DFT results

| Crystal | Symmetry | System | Method | Remark | Result |
|---|---|---|---|---|---|
| (CH3)3CNH2* → CH3C(CH2)(CH3)NH2* + H* on EtCp-precovered Rh(111) (1.9 EtCp/nm²) | - | lateral cell area: 1.57 nm² | r²SCAN+rVV10//rev-vdW-DF2 | the same calculation in rev-vdW-DF2 missed its lab check on clean surfaces' barriers; any barrier to entering the layer is left out; the slab's lower magnetic state isn't used | E_TS − E(gas-phase reactant) -0.54 eV |
| NH2/NH-terminated β-Si3N4(0001) with 6.0 NH2 nm⁻² and 6.0 NH nm⁻² | - | N atom (in C4H12N2Si; bonded to 2 C and Si; N-C 1.45 Å, N-Si 1.71 Å) of the adsorbed product of the step N-SiH(NMe2)2* + H → N-SiH(NMe2)(NMeCH2)* + H2 (earlier: SiH(NMe2)3 binds at N-H and loses NMe2 as HNMe2), at a coverage of 0.67/nm² | r²SCAN ΔSCF on r²SCAN+rVV10 geometries | its lab check passed, but had no case like this; the product may have lower forms | E_B(N 1s) (adsorbate-free surface E_vac = 0, calibrated to one experimental line) 402.68 eV; ΔBE(N 1s) vs. the substrate peak 2.26 eV; initial-state contribution to the N 1s core-level shift relative to the substrate peak 1.43 eV; final-state (screening) contribution to the N 1s binding energy shift from the substrate line 0.83 eV |
| O-modified Ru(10-10) (1.1 O nm⁻² added to the bare surface) | - | recoil ejection of O from the surface, outermost O atom with 3 O-Ru bonds to the surface, 6.261 eV recoil along the outward surface normal, 0.92 nm² cell, 0 K, single trajectory | r²SCAN molecular dynamics | - | elevation of O relative to its starting height at an elapsed time of 6.44 fs 0.53 angstrom; elevation of O relative to its starting height at an elapsed time of 14.37 fs 1.06 angstrom; elevation of O relative to its starting height at an elapsed time of 24.67 fs 1.57 angstrom; elevation of O relative to its starting height at an elapsed time of 37.63 fs 2.06 angstrom; elevation of O relative to its starting height at an elapsed time of 53.37 fs 2.50 angstrom |
| rhombohedral LaAlO3 | R-3c | N on O's site next to N on O's site, in its lowest form at each charge | DD-r²SCAN | not checked against measurements | trap level E_t − E_v (4+/3+) 1.34 eV |
| Ge(001)-(2×1):H surface, apart from the reacting sites | - | reaction SnCl2(g) → SnCl2* (addition to dangling bonds; the Sn atom bridges the two sites) at the two atoms of one dimer (bare Ge and bare Ge), lateral cell area of 2.56 nm² | r²SCAN+rVV10 | - | zero-point energy correction to the activation energy from the adsorbed state -0.02 eV; ΔZPE of the transition state relative to the separated reactants 0.01 eV; ZPE contribution to the overall reaction energy, from the separated reactants to the product 0.03 eV |
| zinc-blende gallium(III) phosphide | #216 | magnesium substituting for gallium paired with magnesium substituting for gallium, charge -1, spin 1/2, about C2v symmetry, nucleus: Ga with 4 P at 2.35 to 2.37 Å, 5.97 Å from the atom with the most spin, mean of 2 alike | r²SCAN on HSE06 geometries | probably depends on the cell's size; rough, as it's sensitive to the k-mesh; the isotropic part lacks core polarization; in a test radical the isotropic part was over 25% off the all-electron value | ⁶⁹Ga isotropic hyperfine coupling -9.59 MHz; axial hyperfine coupling constant b of ⁶⁹Ga (with A∥ = a + 2b) 3.89 MHz |
| bixbyite In2O3 | Ia-3 | As on O's site, net spin 1 μB at charge +2 and 0 μB at charge +1 | HISS | it has rearranged away from the named sites; one charge is never the lowest (negative U); the host also self-traps holes; such values missed their lab check | vertical emission energy for radiative capture of a hole by the defect in charge state +1 1.11 eV; E_abs for hole photoemission to the valence band from q = +2 (vertical) 2.89 eV |
| amorphous In-Ga-Zn-O (In:Ga:Zn = 2:3:1) | - | In atom (bonded to 6 O at 2.10 to 2.47 Å), defect-free quenched configuration #8 | r²SCAN with semicore states | such values missed their lab check, which had only other elements; a learned potential made the glass | QCC C_Q for In-115 258 MHz |
| interfacial Mg at coincident Cu(111)/w-AlN(0001) (Al-terminated) | - | 0.72 nm² of interface per solute atom, surface cell ratio 13:9, relative rotation 13.9°, residual AlN strain -2.2% / -2.2% | RPBE | the same calculation in r2SCAN missed its lab check; an idealized interface, with no sites tried inside the AlN; the conductor would break within itself first | Rice-Wang ΔW_sep per solute, solute retained on the cleaved Cu surface (< 0 embrittling) -0.22 eV |
| WSe2 | - | recoiling W atom, 2H polytype, bonded to 6 Se, 150-atom cell at 0 K, at r2SCAN+rVV10's lattice, kicked about 3° off the line of one of its bonds, towards that neighbour, 3° from pointing at a bonded neighbour, 131° from the c axis, on a line that passes 0.1 Å from the Se atom 2.5 Å ahead | r²SCAN molecular dynamics | not checked against measurements; from the kinematics of one head-on collision with a free atom | threshold Xe ion energy for any lasting displacement damage 16.9 eV; minimum electron kinetic energy to reach the recoil threshold for any residual lattice damage 779 keV |
| (101)-oriented alpha-cristobalite SiO2 with a silanol number of 4.9 OH/nm2 (all single silanols) | - | reaction Al-O-H* + SiCl4 → Al-O-SiCl3* + HCl (next cycle's ligand exchange; following O-H* + AlMe3 → O-AlMe2* + CH4 and then O-AlMe2* + H2O → O-AlMe(OH)* + CH4 and then O-AlMe(OH)* + H2O → O-Al(OH)2* + CH4; the grafted Al is bonded to one O and one OH of the surface), lateral cell size 1.63 nm² | HSE06-D3(BJ)//r²SCAN+rVV10 | the starting surface has a lower form | calculated thin-slab band gap including surface states before the reaction 7.21 eV; highest occupied orbital energy E_HOMO of the unreacted slab (vacuum level at zero) -8.46 eV; slab LUMO energy relative to vacuum before the reaction step -1.25 eV; calculated post-reaction bandgap of the thin slab with surface states included and any volatile product desorbed 7.52 eV; E_HOMO − E_vac of the slab after the reaction step with any gaseous product removed -8.93 eV; lowest unoccupied energy level of the product slab with respect to vacuum, without any gaseous by-product -1.41 eV |
| the aqueous oxidation of the Ge-Ge bond of GeH2(GeH3)-GeH3 (a cluster model of germanium) by peracetic acid | - | 3 further explicit waters, etchant at 1 mol/L, one-step oxidation | PBE0-D3(BJ)/SMD//B3LYP-D4 | this method missed its lab check; the change with temperature is unreliable; ωB97M-V's barriers for Ge and SiGe are far above those from measured etch rates | log10 of the reaction rate per bond in 1/s from the Eyring equation at 80 °C with 1 M etchant -6.9 |
| the aqueous cleavage of the Si-N bond of SiF3-NHSiF3 (a cluster model of silicon nitride) by water | - | 3 further explicit waters, in pure water, associative path | r²SCAN-D4/SMD//B3LYP-D4 | this method missed its lab check; the change with temperature is unreliable; ωB97M-V's Si-N barriers are far below those from measured etch rates | log10 k (Eyring, per bond, k in s⁻¹, 80 °C, pure water) 8.5; log10 k (Eyring, per bond, k in s⁻¹, 160 °C, pure water) 8.1 |
| unsupported (101) thin film of I41/amd anatase TiO2 with a thickness of 6 metal-atom layers | - | 2×1 cell, bare faces, 1 beryllium in place of titanium and 1 oxygen vacancy per 39 Å² cell, dopants in the middle layers | r²SCAN on r²SCAN+rVV10 geometries | not checked against measurements | solution energy (taking up wurtzite BeO and giving off rutile TiO2) 2.289 eV per Be; magnitude of the doping-induced change in the vacuum-level step 0.19 eV |
| 4H-silicon carbide | #186 | interstitial hydrogen atom paired with vanadium substituting for silicon, at the k site of Si, total magnetic moment 0 μ_B for q = +2 and 1 μ_B for q = +1 | r2SCAN | this method missed its lab check | trap level E_t − E_v (2+/1+) 0.55 eV; trap depth E_c − E_t (2+/1+) 2.06 eV |
| Sc-substituted GaP (F-43m, 3.12% Sc occupancy on the Ga site, 7.7×10²⁰ cm⁻³) | - | periodic charge-neutral doping, pristine r2SCAN lattice constants, SOC not included | r2SCAN | not checked against measurements | energy of the lowest split conduction-band-edge level in the doped crystal relative to the undoped edge -0.129 eV; spectral weight of the lowest level formed by splitting of the conduction band edge E_c 71 %; doping-induced energy shift of the second level from the bottom of the split CB edge manifold 0.140 eV; unfolded spectral weight of the second-lowest component of the split conduction band minimum 13 % |